First-principles data

SiH$_2$Cl$_2$ on the Si-terminated C49-TiSi$_2$(021) surface (a < c < b); rev-vdW-DF2 (remark: some starts fell apart, so it may be short-lived); intramolecular Cl–Si bond length of the adsorbed species 2.06 angstrom; intramolecular Si–H bond length of the adsorbed species 1.48 angstrom
SiCl$_4$ adsorbed at the Si-terminated (011) face of MnP-structured RhSi, with axes b < a < c; rev-vdW-DF2; intramolecular Cl–Si bond length of the adsorbed species 2.04 angstrom
SiH2Cl2 adsorbed on Si-terminated CoSi2(111) precovered with 16.1 Si per nm², 1.12 nm² cell; rev-vdW-DF2; intramolecular Cl–Si bond length of the adsorbed species 2.06 angstrom; maximum Si-H bond length within the adsorbate 1.49 angstrom
adsorbed SiHCl$_3$ on Si-terminated NiSi$_2$(111); rev-vdW-DF2; intramolecular Cl–Si bond length of the adsorbed species 2.05 angstrom; intramolecular Si–H bond length of the adsorbed species 1.48 angstrom
SiBrCl3 adsorbed on Si-terminated ZrSi2(021) (axes c < a < b); rev-vdW-DF2; intramolecular Cl–Si bond length of the adsorbed species 2.04 angstrom; intramolecular Si–Br bond length of the adsorbed species 2.21 angstrom
SiBr2Cl2 adsorbed on Si-terminated Mo5Si3(110); rev-vdW-DF2; intramolecular Cl–Si bond length of the adsorbed species 2.04 angstrom; intramolecular Si–Br bond length of the adsorbed species 2.21 angstrom
SiBr3Cl adsorbed on Si-terminated TaSi2(10-12); rev-vdW-DF2; intramolecular Cl–Si bond length of the adsorbed species 2.04 angstrom; maximum Si-Br bond length within the adsorbate 2.22 angstrom